DFT results

Task: estimate the PBE result for a neutral Cl vacancy in vacancy-ordered double perovskite Cs2SnCl6 (Fm-3m) (36-atom cell).
Answer: mean outward shift of the defect site's first shell of neighbours 0.025 Å and largest shift of a host atom 0.205 Å